{"formula": "a free-standing (100) film of 5 cation layers cut from cubic (Fm-3m) ZrO2", "case": "bare, held to its symmetry", "xc": "r²SCAN on r²SCAN+rVV10 geometries", "remark": "not checked against measurements; keeps its phase only while its symmetry is held", "surface energy γ (mean of both faces) [J/m2]": 1.75, "energy difference E − Em (m: bulk monoclinic P21/c phase) [meV per cation]": 732.9, "abs(E_vac(top face) − E_vac(bottom face)) [eV]": 0.00}
{"formula": "t-HfO2 (101) slab in vacuum (P42/nmc, 5 cation layers)", "case": "Miller indices referred to a 3.6 × 3.6 × 5.2 Å cell, 1 NH3 adsorbed per 45 Å² surface cell on each side", "xc": "r²SCAN+rVV10", "remark": "not checked against measurements; it may have no barrier to the lower form; only metastable", "surface energy γ (mean of both faces, relative to the crystal and free NH3 at 0 K) [J/m2]": 1.04, "total energy referenced to the bulk monoclinic (P21/c) crystal and isolated NH3 molecules at T = 0 K [meV per cation]": 419.2, "average adsorption energy E_ads per NH3 molecule, referenced to the clean slab (negative if favourable) [eV]": -1.430, "excess energy over the most stable geometry identified for the same slab [meV per cation]": 34}
{"formula": "unsupported (100) nanosheet comprising 7 cationic layers of antipolar Pbca-Hf0.5Zr0.5O2", "case": "10.0 x 5.2 x 5.1 Å reference cell for hkl, interleaved Hf and Zr planes, uncovered surfaces", "xc": "r²SCAN on r²SCAN+rVV10 geometries", "remark": "not checked against measurements", "surface energy γ (mean of both faces) [J/m2]": 2.04, "energy difference E − Em (m: bulk monoclinic P21/c phase) [meV per cation]": 523.5, "energy of the parent bulk crystal relative to the bulk monoclinic (P21/c) phase [meV per cation]": 40.9, "abs(E_vac(top face) − E_vac(bottom face)) [eV]": 0.15}
{"formula": "freestanding anatase-phase (I41/amd) TiO2 nanosheet with (101) faces and 4 cation layers", "case": "(2×1) surface cell of 39 Å², 5 H2O adsorbed per side", "xc": "one-shot HSE06 on r²SCAN+rVV10 orbitals and geometries", "remark": "the same calculation in r2SCAN+rVV10 missed its lab check", "surface energy γ (mean of both faces, relative to the crystal and free H2O at 0 K) [J/m2]": -0.72, "average adsorption energy E_ads per H2O molecule, referenced to the clean slab (negative if favourable) [eV]": -0.624}